compound & space group & method & result \\
\hline
CuAu$_2$O$_4$ & Fddd & HSE06 & computed E$_g$ 2.48 eV \\
Mn$_2$TiTcO$_6$ & Pc & r²SCAN+U & rigidity modulus 83 GPa; Young modulus 218 GPa \\